First-principles data

According to r²SCAN with semicore states, an O atom (bonded to 3 In and 1 Zn at 2.01 to 2.20 Å) in amorphous multicomponent oxide with In, Ga and Zn cations in a mole ratio of 4:1:1 (undefected host, quenched structure no. 5) (remark: such values missed their lab check; a learned potential made the glass; the sign means little, as η is near 1) has a quadrupole coupling C_Q of ¹⁷O of -1.76 MHz.